| formula | case | method | remark | electronic energy difference (triplet minus singlet) [eV] |
|---|---|---|---|---|
| gaseous ScF2⁻ | singlet, anion of: scandium difluoride | B2GP-PLYP-D3(BJ)//ωB97X-D3(BJ) | - | 0.65 |
| gaseous RhCp(PF3) | name: (cyclopentadienyl)(trifluorophosphine)rhodium | PBE0-D3(BJ)//ωB97X-D3(BJ) | a ground state's spin is unsure | -0.02 |